First-principles data

compound, symmetry, case, theory, result
Al3NiAg2Ti2Hf, "Amm2, No. 38", -, MACE-MPA-0 (machine-learned potential), E_form -0.3 eV per atom
Zr3S2Se4, "P-3m1, No. 164", (0001) in-plane biaxial strain of -2%, r2SCAN+D3(BJ), softest optical mode frequency at q = 0 (negative if unstable) 21.95 1/cm
MgAg2HfTe4, I-42m, -, GGA-PBEsol, bulk modulus K 44 GPa
ordered Sn0.25Si0.75, "R3m, No. 160", with the lattice vectors of GeSi3, r²SCAN, electronic DOS in a window of about ±0.2 eV centered on the Fermi energy 0.086 states/eV per atom